Simulation summary

I-42d CdSnP2(100) on Cmcm Sr3Sn2O7(100) by r²SCAN+rVV10 => work per unit area to separate the interface into two free surfaces 0.49 J/m², minimum interfacial distance 1.70 Å, interface dipole barrier 3.34 eV
cubic TaN(100)/tetragonal BaSe3(100) stack by r²SCAN+rVV10 with HSE06 band edges (remark: this method failed a lab check: a barrier's change between two metals on one substrate) => Schottky barrier Φ_n 0.79 eV, Schottky barrier Φ_p 1.06 eV
Pca21 HfO2(100) on Im-3m W(100) by r²SCAN+rVV10 (remark: an idealized interface; this method failed its lab check) => clamped-ion inverse interface capacitance -1.3 m²/F, ΔEOT in the optical (ion-clamped) limit -0.4 Å
crystalline AlCr/amorphous HfO2 interface, with 2 O/nm² at the interface by r²SCAN with HSE06 band edges (remark: a learned potential made the glass; doubtful) => Schottky barrier Φ_p 4.261 eV
hcp Lu(0001) grown on tetragonal BaHfN2(001) by r²SCAN+rVV10 (remark: this method failed a lab check: work of separation) => work per unit area to separate the interface into two free surfaces 1.53 J/m²
Cu as an interstitial at the interface of Ge on Si(001), 0.84×10¹⁴ per cm² by r2SCAN (remark: another sort of site lies lower) => impurity energy at the interface relative to the Si interior 0.05 eV, impurity energy at the interface relative to the Ge interior -0.52 eV
V3Pt/ZnS(001) stack by r2SCAN => areal energy density of the interface 1.21 J/m²
L12 CuAu3(111)/cubic Si(111) stack by r²SCAN+rVV10 with HSE06 band edges (remark: this method failed a lab check: a barrier's change between two metals on one substrate) => Schottky barrier Φ_n 0.74 eV, Schottky barrier Φ_p 0.38 eV